DFT results

Calculations on O₂Sc₅ (C2/c) with r2SCAN+rVV10 yield an adhesion energy per unit area on Ni(111) calculated with r2SCAN+rVV10 of 3.60 J/m². With r2SCAN+rVV10 with HSE06 band edges, we obtain for a Mo₅Si₃(100) (I4/mcm) contact to MgI₂(0001) (P3̄m1) (remark: this method failed a lab check: a barrier's change between two metals on one substrate) an n-type Schottky barrier of 0.984 eV and a p-type Schottky barrier of 3.15 eV. Calculations on ScPt₃(111) (Pm3̄m) with an In(101) (I4/mmm) overlayer with r2SCAN+rVV10 yield a W_sep of 2.61 J/m², a shortest distance across the interface of 2.75 Å and a V_CPD of -0.948 eV. Calculations on Au(100) (Fm3̄m) with a V₃Ge(100) (Pm3̄n) overlayer with r2SCAN+rVV10 yield a W_sep of 3.35 J/m², a shortest distance across the interface of 2.62 Å and a V_CPD of -1.54 eV.